Calculated properties

Task: estimate the GGA-PBEsol result for the tetragonal Nb6WPt (100) surface [I4/mmm, no. 139] (t_film = 4.6 Å).
Answer: work function 4.40 eV